First-principles data

When tetragonal SnCs2Cl4I2 (I4/mmm) is calculated with DFT (PBEsol), the energy of formation is -1.45 eV/atom.
When rhombohedral NbTi3C2N2 (R3m) is calculated with r2SCAN+D3(BJ)+SOC (remark: doubtful: it includes the strain energy of another functional's geometry), the energy of formation is -1.41 eV/atom.
When cubic lead calcium oxide (PbCa3O4) (Pm-3m) is calculated with PBEsol+D3, the energy of formation is -2.68 eV/atom.
We ran DFT-LDA on trigonal yttrium lutetium lanthanum oxide (YLuLa2O6) (P-3m1) (remark: doubtful: it includes the strain energy of another functional's geometry) and found that its energy of formation is -3.49 eV/atom.